DFT results

HSE06 with spin–orbit coupling run on HgCdTe (Hg content 50%)/HgZnTe (Hg content 50%) heterojunction, (001) orientation, at the in-plane lattice constant of CdTe finished: electron barrier from the first layer into the second = 0.164 eV, hole barrier from the first layer into the second = -0.0861 eV, calculated first layer's gap = 0.425 eV, calculated second layer's gap = 0.503 eV
a dielectric-dependent hybrid with spin–orbit coupling run on β-Ga2O3/β-(Al0.375Ga0.625)2O3 heterojunction, (010) orientation, at the in-plane lattice constant of β-AlGaO3 finished: electron barrier from the first layer into the second = 0.820 eV, calculated first layer's gap = 5.23 eV, calculated second layer's gap = 6.04 eV
a dielectric-dependent hybrid with spin–orbit coupling run on lanthanum scandate/PbZr0.75Sn0.25O3 heterojunction, (001) orientation, at the in-plane lattice constant of PrScO3 (remark: this method failed a lab check: barrier for electrons) finished: electron barrier from the first layer into the second = -2.60 eV
HSE06 with spin–orbit coupling run on SiGe (Ge content 65.625%)/SiGe (Ge content 28.125%) heterojunction, (001) orientation, at the in-plane lattice constant of Si0.34375Ge0.65625 finished: electron barrier from the first layer into the second = -0.369 eV, hole barrier from the first layer into the second = 0.217 eV, calculated first layer's gap = 0.937 eV, calculated second layer's gap = 0.785 eV
HSE06 with spin–orbit coupling run on silicon/SiGe (Ge content 53.125%) heterojunction, (001) orientation, at the in-plane lattice constant of Si0.6875Ge0.3125 finished: electron barrier from the first layer into the second = 0.385 eV, hole barrier from the first layer into the second = -0.392 eV, calculated first layer's gap = 0.918 eV, calculated second layer's gap = 0.911 eV
HSE06 with spin–orbit coupling run on gallium antimonide/In0.9375Al0.0625As0.5625Sb0.4375 heterojunction, (001) orientation, at the in-plane lattice constant of GaSb finished: electron barrier from the first layer into the second = -0.599 eV, hole barrier from the first layer into the second = 0.174 eV, calculated first layer's gap = 0.589 eV, calculated second layer's gap = 0.165 eV
HSE06 with spin–orbit coupling run on In0.25Al0.1875Ga0.5625As/AlGaAs (Al content 18.75%) heterojunction, (001) orientation, at the in-plane lattice constant of GaAs finished: electron barrier from the first layer into the second = 0.158 eV, hole barrier from the first layer into the second = 0.111 eV, calculated first layer's gap = 1.26 eV, calculated second layer's gap = 1.53 eV
HSE06 with spin–orbit coupling run on Al0.1875Ga0.8125N/In0.1875Al0.0625Ga0.75N on Al0.1875Ga0.8125N(10−10) finished: electron barrier from the first layer into the second = -0.601 eV, calculated first layer's gap = 3.62 eV, calculated second layer's gap = 2.74 eV
HSE06 with spin–orbit coupling run on In0.1875Al0.75Ga0.0625As/Al0.9375Ga0.0625As0.8125P0.1875 heterojunction, (001) orientation, at the in-plane lattice constant of GaAs finished: electron barrier from the first layer into the second = -0.147 eV, hole barrier from the first layer into the second = 0.263 eV, calculated first layer's gap = 1.84 eV, calculated second layer's gap = 1.96 eV
HSE06 with spin–orbit coupling run on germanium/GeSn (Sn content 3.125%) heterojunction, (001) orientation, at the in-plane lattice constant of Ge0.96875Sn0.03125 finished: electron barrier from the first layer into the second = -0.0459 eV, hole barrier from the first layer into the second = -0.0173 eV, calculated first layer's gap = 0.665 eV, calculated second layer's gap = 0.601 eV
HSE06 with spin–orbit coupling run on InAlAs (In content 62.5%)/HgCdS (Hg content 31.25%) heterojunction, (110) orientation, at the in-plane lattice constant of InP (remark: this method failed a lab check: barrier for electrons) finished: electron barrier from the first layer into the second = -0.613 eV
HSE06 with spin–orbit coupling run on In0.4375Al0.5625As0.75Sb0.25/InAlAs (In content 43.75%) heterojunction, (001) orientation, at the in-plane lattice constant of InP finished: electron barrier from the first layer into the second = -0.0726 eV, hole barrier from the first layer into the second = 0.354 eV, calculated first layer's gap = 1.25 eV, calculated second layer's gap = 1.53 eV
HSE06 with spin–orbit coupling run on gallium antimonide/In0.875Al0.125As0.5Sb0.5 heterojunction, (001) orientation, at the in-plane lattice constant of GaSb finished: electron barrier from the first layer into the second = -0.464 eV, hole barrier from the first layer into the second = 0.187 eV, calculated first layer's gap = 0.589 eV, calculated second layer's gap = 0.312 eV
HSE06 with spin–orbit coupling run on In0.5Al0.4375Ga0.0625As/InAsP (P content 25%) heterojunction, (001) orientation, at the in-plane lattice constant of InP finished: electron barrier from the first layer into the second = -0.485 eV, hole barrier from the first layer into the second = -0.247 eV, calculated first layer's gap = 1.30 eV, calculated second layer's gap = 0.570 eV
HSE06 with spin–orbit coupling run on In0.25Ga0.75As/GaAs0.8125P0.1875 on GaAs(001) finished: electron barrier from the first layer into the second = 0.339 eV, hole barrier from the first layer into the second = 0.171 eV, calculated first layer's gap = 0.950 eV, calculated second layer's gap = 1.46 eV
HSE06 with spin–orbit coupling run on AlAsSb (Sb content 25%)/InAlAs (In content 50%) heterojunction, (110) orientation, at the in-plane lattice constant of InP finished: electron barrier from the first layer into the second = -0.297 eV, hole barrier from the first layer into the second = 0.118 eV, calculated first layer's gap = 1.60 eV, calculated second layer's gap = 1.42 eV
a dielectric-dependent hybrid with spin–orbit coupling run on PbHf0.25Ti0.75O3/Y0.5Bi0.5ScO3 on SrTiO3(001) (remark: this method failed a lab check: barrier for electrons) finished: electron barrier from the first layer into the second = 1.71 eV
HSE06 with spin–orbit coupling run on In0.625Ga0.375As0.25P0.75/InAlAs (In content 68.75%) heterojunction, (001) orientation, at the in-plane lattice constant of InP finished: electron barrier from the first layer into the second = -0.0116 eV, hole barrier from the first layer into the second = -0.125 eV, calculated first layer's gap = 1.14 eV, calculated second layer's gap = 1.00 eV
HSE06 with spin–orbit coupling run on InGaAs (In content 6.25%)/gallium arsenide heterojunction, (001) orientation, at the in-plane lattice constant of In0.0625Ga0.9375As finished: electron barrier from the first layer into the second = 0.0787 eV, hole barrier from the first layer into the second = -0.00845 eV, calculated first layer's gap = 1.17 eV, calculated second layer's gap = 1.24 eV
a dielectric-dependent hybrid with spin–orbit coupling run on strontium stannate/La0.5Bi0.5Ga0.25Sc0.75O3 heterojunction, (001) orientation, at the in-plane lattice constant of SrSnO3 (remark: this method failed a lab check: barrier for electrons) finished: electron barrier from the first layer into the second = 0.900 eV
HSE06 with spin–orbit coupling run on InAsSb (Sb content 68.75%)/InAlSb (In content 75%) heterojunction, (001) orientation, at the in-plane lattice constant of In0.75Al0.25Sb (remark: a layer has next to no gap) finished: electron barrier from the first layer into the second = 0.624 eV, hole barrier from the first layer into the second = 0.0224 eV, calculated first layer's gap = -0.117 eV, calculated second layer's gap = 0.529 eV
HSE06 with spin–orbit coupling run on SiGe (Ge content 62.5%)/germanium heterojunction, (001) orientation, at the in-plane lattice constant of Si0.25Ge0.75 finished: electron barrier from the first layer into the second = 0.172 eV, hole barrier from the first layer into the second = -0.337 eV, calculated first layer's gap = 0.869 eV, calculated second layer's gap = 0.704 eV
HSE06 with spin–orbit coupling run on AlAsP (P content 43.75%)/InAlP (In content 68.75%) heterojunction, (001) orientation, at the in-plane lattice constant of GaAs finished: electron barrier from the first layer into the second = 0.348 eV, hole barrier from the first layer into the second = -0.125 eV, calculated first layer's gap = 1.91 eV, calculated second layer's gap = 2.14 eV
a dielectric-dependent hybrid with spin–orbit coupling run on PbZr0.25Sn0.75O3/barium stannate heterojunction, (001) orientation, at the in-plane lattice constant of PbZr0.25Sn0.75O3 (remark: this method failed a lab check: barrier for electrons) finished: electron barrier from the first layer into the second = -1.60 eV